Simulation summary

According to optPBE-vdW, Na substituting for Ca in Ca2PdZn4Si3 in P-4m2 (1 in 8) has a near-Fermi-level density of states (DOS, window half-width ≈ 0.4 eV) of 0.332 states/eV per atom.

According to PBEsol, Sr6SeTe5 in #12 has a formation energy from the elements of -1.8 eV per atom.

At the r²SCAN+rVV10 level, a substitutional Zr impurity at the Ti site (Zr_{Ti}) in TiClI2 in #40 (1 in every 8 substituted) (remark: doubtful: the cells may differ in a second way, such as a distortion that only some of them made, so their differences needn't come from the stated change) shows a substitutional energy of -1.1 eV.

According to HSE06, a slab model of the (10-10) surface of Zr6Ga2Al (approximately 13 Å thick, indexed in the unit cell of the ordered structure) has a vacuum work function of 3.7 eV.

According to SevenNet-0 (machine-learned potential), Mg2Au2Ag in #127 (remark: without LO-TO splitting) has a highest phonon wavenumber at q = 0 (without LO–TO splitting) of 237 cm⁻¹.

At the HISS+SOC level, a Ba3Si2As4(001) slab in #15 (t_film = 12.9 Å) shows an ionization potential (IP) of 4.2 eV.

At the rev-vdW-DF2 level, In substituting for Si (site 2 of 2) in W2TiSi2C5 in R3m (1 in 8) shows a near-Fermi-level density of states (DOS, window half-width ≈ 0.4 eV) of 0.388 states/eV per atom.

At the r²SCAN+D3(BJ)-ATM level, a substitutional Hf impurity at the Zr site (Hf_{Zr}) (site 2 of 3) in Zr3S2Te4 in #156 (1 in every 12 substituted) shows a substitutional energy of 0.2 eV.